r2SCAN meta-GGA gives CaMg2MnS4 in I4/mmm a root-mean-square displacement of Ca along one axis at 298 K of 0.085 Å, a root-mean-square displacement of Mg along one axis at 298 K of 0.109 Å, a root-mean-square displacement of Mn along one axis at 298 K of 0.113 Å and a root-mean-square displacement of S along one axis at 298 K of 0.089 Å.